r²SCAN run on Ba2Ag6Ga3 in P-62m finished: absorption cross section per unit volume of a small sphere in water from 400 to 700 nm = 24 μm²/μm³, absorption cross section per unit volume of a small sphere in water from 700 to 1350 nm = 5.6 μm²/μm³
r²SCAN run on orthorhombic Rh₆CuIn₅ in Cmmm, no. 65 finished: absorption cross section per unit volume of a small sphere in water from 400 to 700 nm = 18 μm²/μm³, absorption cross section per unit volume of a small sphere in water from 700 to 1350 nm = 5.6 μm²/μm³
r²SCAN run on orthorhombic Pt₂TiGa in Pmmn, no. 59 finished: absorption cross section per unit volume of a small sphere in water from 400 to 700 nm = 11 μm²/μm³, absorption cross section per unit volume of a small sphere in water from 700 to 1350 nm = 4.5 μm²/μm³
r²SCAN run on hexagonal LaCo₃Si₂ in P6/mmm, no. 191 finished: absorption cross section per unit volume of a small sphere in water from 400 to 700 nm = 19 μm²/μm³, absorption cross section per unit volume of a small sphere in water from 700 to 1350 nm = 5.3 μm²/μm³
r²SCAN run on cubic Cu₆GaO₈ in Fm3̄m, no. 225 finished: absorption cross section per unit volume of a small sphere in water from 400 to 700 nm = 14 μm²/μm³, absorption cross section per unit volume of a small sphere in water from 700 to 1350 nm = 10 μm²/μm³
r²SCAN run on BaRhPdAl5 in Imm2 finished: absorption cross section per unit volume of a small sphere in water from 400 to 700 nm = 24 μm²/μm³, absorption cross section per unit volume of a small sphere in water from 700 to 1350 nm = 5.1 μm²/μm³
r²SCAN run on tetragonal TaCo₂Ru in P4/mmm, no. 123 finished: absorption cross section per unit volume of a small sphere in water from 400 to 700 nm = 8.8 μm²/μm³, absorption cross section per unit volume of a small sphere in water from 700 to 1350 nm = 4.0 μm²/μm³
r²SCAN run on monoclinic La₂Pt₂Cu in C2/m, no. 12 finished: absorption cross section per unit volume of a small sphere in water from 400 to 700 nm = 16 μm²/μm³, absorption cross section per unit volume of a small sphere in water from 700 to 1350 nm = 6.4 μm²/μm³
r²SCAN run on cubic Sc₄RhGa₁₂ in Im3̄m, no. 229 finished: absorption cross section per unit volume of a small sphere in water from 400 to 700 nm = 13 μm²/μm³, absorption cross section per unit volume of a small sphere in water from 700 to 1350 nm = 3.9 μm²/μm³
r²SCAN run on rhombohedral Y₄Cu₃In in R3̄m, no. 166 finished: absorption cross section per unit volume of a small sphere in water from 400 to 700 nm = 19 μm²/μm³, absorption cross section per unit volume of a small sphere in water from 700 to 1350 nm = 9.1 μm²/μm³
r²SCAN run on rhombohedral BaCa₂Al₉ in R3̄m, no. 166 finished: absorption cross section per unit volume of a small sphere in water from 400 to 700 nm = 13 μm²/μm³, absorption cross section per unit volume of a small sphere in water from 700 to 1350 nm = 3.5 μm²/μm³
r²SCAN run on tetragonal Zr₂TaMn in P4mm, no. 99 finished: absorption cross section per unit volume of a small sphere in water from 400 to 700 nm = 11 μm²/μm³, absorption cross section per unit volume of a small sphere in water from 700 to 1350 nm = 4.1 μm²/μm³
r²SCAN run on rhombohedral CoPt₂Cu in R3̄m, no. 166 finished: absorption cross section per unit volume of a small sphere in water from 400 to 700 nm = 15 μm²/μm³, absorption cross section per unit volume of a small sphere in water from 700 to 1350 nm = 3.2 μm²/μm³
r²SCAN run on cubic La₄Ir₃ in I4̄3d, no. 220 finished: absorption cross section per unit volume of a small sphere in water from 400 to 700 nm = 11 μm²/μm³, absorption cross section per unit volume of a small sphere in water from 700 to 1350 nm = 4.4 μm²/μm³
r²SCAN run on SrCa3Si4 in Pmm2 finished: absorption cross section per unit volume of a small sphere in water from 400 to 700 nm = 10 μm²/μm³, absorption cross section per unit volume of a small sphere in water from 700 to 1350 nm = 6.7 μm²/μm³
r²SCAN run on AgPaS3 in Pmc21 finished: absorption cross section per unit volume of a small sphere in water from 400 to 700 nm = 16 μm²/μm³, absorption cross section per unit volume of a small sphere in water from 700 to 1350 nm = 4.1 μm²/μm³